Simulation summary

When a B atom (in B2H5; bonded to 3 H and B, and to N of the surface; B-B 1.85 Å, B-surface N 1.59 Å) of reacted B2H6 (split into B2H5 (on N and Si) and H (on Si)) on bare β-Si3N4(0001) (coverage 0.67 per nm²) is calculated with r2SCAN ΔSCF on r2SCAN+rVV10 geometries (remark: its lab check passed, but had no case like this; the surface is metastable, as it has a lower form; other products may be lower), the binding energy E$_b$ of the boron 1s level with respect to the vacuum level of the surface without adsorbates (calibrated to one measured line) is 195.61 eV.